{"formula": "AgBS2(103) surface", "sg": "I-42d, #122", "case": "terminated by Ag over S, from the bulk band edges", "xc": "r²SCAN", "electron affinity [eV]": 3.30}
{"formula": "double perovskite strontium yttrium tantalate(001) surface", "case": "terminated by O over 2 Sr, from the bulk band edges", "xc": "r²SCAN", "electron affinity [eV]": 0.09}
{"formula": "nowackiite (Zn3Cu6As4S12)", "case": "(11-20) face, terminated by As over S and ZnS, from the bulk band edges", "xc": "HSE", "electron affinity [eV]": 3.92}
{"formula": "SrV2O5", "sg": "Pmmn", "case": "(001) surface, ending in 2 O over Sr, from the bulk band edges", "xc": "HSE", "electron affinity [eV]": 2.26}
{"formula": "NiMoO4 (nickel molybdate)", "sg": "Cmcm, #63", "case": "(110) face, terminated by O over Mo and 3 O, from the bulk band edges", "xc": "HSE", "electron affinity [eV]": 5.85}
{"formula": "Ag5YBa2S6(010) surface", "sg": "C2/m, #12", "case": "terminated by Ag5YBa2S6 over Ag5YBa2S6, from the bulk band edges", "xc": "HSE", "electron affinity [eV]": 2.80}
{"formula": "Sm(NH2SO3)3·H2O(001) surface", "sg": "P-1, #2", "case": "terminated by O (out of SO) over a half-occupied layer of O, H, S (out of SO) and N2HO, from the bulk band edges", "xc": "r²SCAN+rVV10", "remark": "4f levels left out", "electron affinity [eV]": 2.82}
{"formula": "C22H34Co2N2O20(100) surface", "sg": "P-1, #2", "case": "terminated by O (out of CO) over a half-occupied layer of H, CO, O, a half-occupied layer of H, H, C (out of CO) and C, from the bulk band edges", "xc": "r²SCAN+rVV10", "electron affinity [eV]": 3.75}
{"formula": "CaBi2O6", "sg": "P-31m", "case": "(0001) surface, ending in half a plane of Ca over 3 O, from the bulk band edges", "xc": "r²SCAN", "electron affinity [eV]": 4.78}
{"formula": "CaAg2C2O6(01-15) surface", "sg": "R-3, #148", "case": "terminated by O over O and O, from the bulk band edges", "xc": "HSE", "electron affinity [eV]": 3.18}
{"formula": "CrGaTeO6(100) surface", "sg": "P4_2nm, #102", "case": "terminated by 3 O over GaCrTe, from the bulk band edges", "xc": "r²SCAN+U", "electron affinity [eV]": 5.70}
{"formula": "Cs3NaPt2(CN)8·3H2O(11-1) surface", "sg": "C2/c, #15", "case": "terminated by H over N2H, from the bulk band edges", "xc": "r²SCAN+rVV10", "electron affinity [eV]": 3.93}